Calculated properties

cobalt thermal ALD on the Co(0001) surface by alternating Co(CO)3(NO) and CH3CH2OH pulses, doses: 10 Pa for 2 s then 100 Pa for 10 s, with 5 s purges / a mean-field microkinetic model on rev-vdW-DF2 (worse than guessing on published processes) (remark: this model missed its lab check; may miss an oxide, with no Hubbard U; the model has no sink for the precursor's carbon, so any that stays limits growth; unlimited, CVD-like growth from an endless supply of gas, with solid CoN (which is unstable to its elements at 300 °C, and so stands for an impure film) favoured) / net number of Co atoms deposited per unit area per cycle at 300 °C 28 atoms/nm²
thermally activated (plasma-free) ALD of CoSi2 on CoSi2(110) exposing both Co and Si, exposures in the order CoCl2, SiHCl3, H2, doses: 10 Pa for 2 s then 100 Pa for 10 s then 100 Pa for 10 s, with 5 s purges / a mean-field microkinetic model on rev-vdW-DF2 (worse than guessing on published processes) (remark: this model missed its lab check; growth may be false or begin too cold, as the functionals may put it too far downhill; growth from the precursor alone may be false; some by-products' volatility is assumed; self-limited growth, off the film's composition; the amount may depend on the film's assumed reach) / net number of Co atoms deposited per unit area per cycle at 300 °C 27 atoms/nm² / net number of Si atoms deposited per unit area per cycle at 300 °C 27 atoms/nm²